Simulation summary

compound; symmetry; functional; mean distance from the F site to its 2 nearest neighbours [Å]
Ru2O2BrF3; C2; r2SCAN+rVV10; 2.054